According to PET-OMat-S (machine-learned potential), FeSi2 (P4/mmm) (+1% uniaxial strain along [001]) has a strain energy of 1.675 meV/atom and a σ_uniaxial (tensile > 0) of 4.192 GPa.
According to r2SCAN+SOC, trigonal CsYSnCl6 (P312, no. 149) (ε_biax = -1.5% in the (0001) plane) has a strain energy of 1.339 meV/atom and an average in-plane stress (tensile positive) of -0.376 GPa.
At the r2SCAN level, β-PtO2 (-3% uniaxial strain parallel to [001]) shows a strain energy of 11.52 meV/atom and a σ_uniaxial (tensile > 0) of -10.98 GPa.
According to GAM, rhombohedral Mg3Zn2O5 (R-3m, no. 166) (ε_biax = +1.6% in the (0001) plane) has a strain energy of 4.661 meV/atom and an average in-plane stress (tensile positive) of 5.113 GPa.
According to MEAM (force field), B2 PdAl ([110]–[001] shear strain: +2.25%) has a strain energy of 1.380 meV/atom and a shearing stress of 1.487 GPa.
At the MACE-MPA-0 (machine-learned potential) level, hexagonal KLuO2 (P63/mmc, no. 194) ([1-100]–[11-20] shear strain: +6.75%) shows a strain energy of 15.20 meV/atom and a shearing stress of 4.693 GPa.
At the MACE-MPA-0+D3(BJ) (machine-learned potential) level, Sn3ZnO4 (Amm2) (-1% biaxial strain in the (001) plane) shows a strain energy of 1.458 meV/atom and an average in-plane stress (tensile positive) of -1.290 GPa.
At the r2SCAN level, hexagonal SiSn (P-6m2, no. 187) (ε_biax = +2% in the (0001) plane) shows a strain energy of 10.20 meV/atom and an average in-plane stress (tensile positive) of 2.910 GPa.
According to LDA, Rb4SeTe (R-3m) (-2.4% biaxial strain in the (11-20) plane) has a strain energy of 3.915 meV/atom and an average in-plane stress (tensile positive) of -0.626 GPa.
At the r2SCAN level, monoclinic Rb2PdAsP (P21/m, no. 11) (ε_biax = +1.2% in the (001) plane) shows a strain energy of 0.732 meV/atom and an average in-plane stress (tensile positive) of 0.323 GPa.
At the AM05 level, KBr2 (C2/m) (+1.5% biaxial strain in the (100) plane) shows a strain energy of 0.707 meV/atom and an average in-plane stress (tensile positive) of 0.168 GPa.
At the PET-OMAD-S (machine-learned potential) level, tetragonal zircon BiVO4 (I41/amd) (+3% uniaxial strain along [001]) shows a strain energy of 7.584 meV/atom and a σ_uniaxial (tensile > 0) of 5.510 GPa.